Calculated properties

crystal; symmetry; system; functional; calculated band gap [eV]; experiment
hexagonal LaGa₂; P6/mmm; +2% strain along the [1-100] axis, no transverse cell relaxation; DFT-HSE06; 0.00; unstrained LaGa2 (P6/mmm): band gap = 0 eV (a metal, no gap)
Cd3SiS2F6; P-3m1; on the lattice of Hg3SiS2F6; DD-r2SCANH; 5.52; -
orthorhombic Al₄N₂AsSb; Pmm2; -2% (100) biaxial strain; DFT-HSE06; 0.00; -
Ge3Si3N8; R3; +1.5% uniaxial strain along [0001]; evGW@r2SCAN; 5.37; -